DFT results

According to PBE+D3(BJ), 3R-WS<sub>2</sub> [R3m, #160] (+1% biaxial strain in the (10-10) plane) has a unit-cell edge length c of 18.30 angstrom, a crystallographic density D<sub>x</sub> of 7.760 g/cm³, a mean NN distance of 2.405 angstrom, a shortest bond length from W to its first coordination sphere of 2.405 angstrom, a distance from W to its farthest first-shell neighbor of 2.414 angstrom and a strain component in the direction normal to (10-10) of -0.275 %. When unstrained WS2 (3R, R3m) is measured, a = 3.16, c = 18.45 Å and the density is 7.73 g/cm³.
At the DFT (LDA) level, ScGaAl<sub>2</sub>O<sub>6</sub> [R3, #146] (+3.6% biaxial strain in the (10-10) plane) shows a unit-cell edge length c of 13.87 angstrom, a crystallographic density D<sub>x</sub> of 4.495 g/cm³, a mean NN distance of 1.899 angstrom, a shortest bond length from Sc to its first coordination sphere of 2.011 angstrom, a distance from Sc to its farthest first-shell neighbor of 2.249 angstrom and a strain component in the direction normal to (10-10) of -2.539 %.
According to DFT-PBEsol, BaSr2Ru3O9 [P4/mmm] (+1% biaxial strain in the (100) plane) has a unit-cell edge length c of 11.95 angstrom, a crystallographic density D<sub>x</sub> of 6.811 g/cm³, a mean NN distance of 2.126 angstrom, a shortest bond length from Sr to its first coordination sphere of 2.738 angstrom, a distance from Sr to its farthest first-shell neighbor of 2.797 angstrom and a strain component in the direction normal to (100) of -0.651 %.
At the PBE+D3(BJ) level, AuBiH<sub>4</sub> [Cmmm, #65] (at 4.5 GPa) (remark: doubtful) shows a unit-cell edge length c of 3.284 angstrom and a mean NN distance of 1.876 angstrom.
According to DFT-PBEsol, MnSe [P6<sub>3</sub>/mmc, #194] (+0.5% biaxial strain in the (10-10) plane) has a unit-cell edge length c of 6.079 angstrom, a crystallographic density D<sub>x</sub> of 6.241 g/cm³, a mean NN distance of 2.606 angstrom, a shortest bond length from Se to its first coordination sphere of 2.606 angstrom, a distance from Se to its farthest first-shell neighbor of 2.615 angstrom and a strain component in the direction normal to (10-10) of -0.376 %. As measured, unstrained MnSe (NiAs type, P63/mmc) has a = 3.87, c = 6.3 Å (powder, 4.2 K, neutron diffraction). As measured, unstrained MnSe (cubic, Fm-3m) has a density of 5.45 g/cm³ (298 K).
At the DFT-PBEsol level, SrMn<sub>2</sub>As<sub>2</sub> [P-3m1, #164] (no spin) (remark: doubtful) shows a unit-cell edge length c of 7.403 angstrom.
At the DFT-r2SCAN level, TaWAl10 [P312] (-1.2% uniaxial strain along [11-20]) shows a unit-cell edge length c of 8.919 angstrom, a crystallographic density D<sub>x</sub> of 5.715 g/cm³, a mean NN distance of 2.748 angstrom, a shortest bond length from Al to its first coordination sphere of 2.735 angstrom, a distance from Al to its farthest first-shell neighbor of 2.869 angstrom and a mean transverse strain ε<sub>trans</sub> of 0.271 %.
According to DFT (LDA), HfZr<sub>2</sub>WF<sub>12</sub> [R-3m, #166] (+1.5% uniaxial strain along [1-100]) has a unit-cell edge length c of 23.78 angstrom, a crystallographic density D<sub>x</sub> of 4.889 g/cm³, a mean NN distance of 2.017 angstrom, a shortest bond length from W to its first coordination sphere of 2.017 angstrom, a distance from W to its farthest first-shell neighbor of 2.022 angstrom and a mean transverse strain ε<sub>trans</sub> of -0.802 %.